First-principles data

NiAg (Pm-3m) / GGA-PBE (remark: doubtful) / electronic DOS in a window of about ±0.2 eV centered on the Fermi energy 1.294 states/eV per atom / spin polarization P close to the Fermi level -69.75 %
NbCrN2 (P3m1) / GGA-PBE / electronic DOS in a window of about ±0.2 eV centered on the Fermi energy 0.526 states/eV per atom / avg. Fermi velocity vF 3.336 10⁵ m/s / spin polarization P close to the Fermi level -5.45 % / largest local magnetic moment (spin contribution) 1.718 Bohr magnetons
PtNi3Al4 (P4/mmm) / r2SCAN+rVV10 / electronic DOS in a window of about ±0.2 eV centered on the Fermi energy 0.379 states/eV per atom
Cu6AlGe (Pmm2) / PBEsol+D3 / electronic DOS in a window of about ±0.2 eV centered on the Fermi energy 0.277 states/eV per atom
Co3PdGeSi3 (R3) / DFT-LDA / electronic DOS in a window of about ±0.2 eV centered on the Fermi energy 0.442 states/eV per atom
CoIn2TiO6 (P-6m2) / DFT-LDA / electronic DOS in a window of about ±0.2 eV centered on the Fermi energy 0.372 states/eV per atom / spin polarization P close to the Fermi level -57.97 %
PdZnAl6 (Pmmm), uniaxial [100] strain of -3%, laterally clamped / GGA-PBEsol / electronic DOS in a window of about ±0.2 eV centered on the Fermi energy 0.324 states/eV per atom / strain energy 5.997 meV/atom / uniaxial stress (tension positive) -4.600 GPa
α-SnO (P4/nmm), (001)-plane biaxial strain: -2.25% / r2SCAN+rVV10 / electronic DOS in a window of about ±0.2 eV centered on the Fermi energy 0.061 states/eV per atom / strain energy 11.39 meV/atom / mean in-plane normal stress in the tension-positive convention -4.788 GPa
tetragonal WSi2 (I4/mmm), (001)-plane biaxial strain: -0.8% / PBE+SOC / electronic DOS in a window of about ±0.2 eV centered on the Fermi energy 0.093 states/eV per atom
ScRuGe (P-62m), (0001)-plane biaxial strain: -1.2% / GGA-PBE / electronic DOS in a window of about ±0.2 eV centered on the Fermi energy 0.340 states/eV per atom
Ta2C (R-3m) / DFT-LDA / electronic DOS in a window of about ±0.2 eV centered on the Fermi energy 0.616 states/eV per atom / avg. Fermi velocity vF 3.886 10⁵ m/s
NbMoS3Se (P3m1) / GFN1-xTB (tight binding) / electronic DOS in a window of about ±0.2 eV centered on the Fermi energy 0.753 states/eV per atom / elastic stiffness constant C11 117.8 GPa / elastic stiffness constant C12 38.94 GPa / elastic stiffness constant C13 12.32 GPa / elastic stiffness constant C33 100.4 GPa / elastic stiffness constant C44 -2.47 GPa
SnSSe (P6_3mc), in the WSSe lattice / PBE+D3(BJ) / electronic DOS in a window of about ±0.2 eV centered on the Fermi energy 0.530 states/eV per atom
TlGaBi2 (P4/mmm), under an applied pressure of 6 GPa / revPBE (remark: doubtful) / electronic DOS in a window of about ±0.2 eV centered on the Fermi energy 0.414 states/eV per atom
Nb3N2 (R-3m), (0001)-plane biaxial strain: +3% / r2SCAN+rVV10 / electronic DOS in a window of about ±0.2 eV centered on the Fermi energy 0.502 states/eV per atom
CuPt-ordered Ga2AsSb (R3m), uniaxial [1-100] strain of -3%, laterally clamped / DFT-LDA / electronic DOS in a window of about ±0.2 eV centered on the Fermi energy 0.021 states/eV per atom / strain energy 8.559 meV/atom / uniaxial stress (tension positive) -3.741 GPa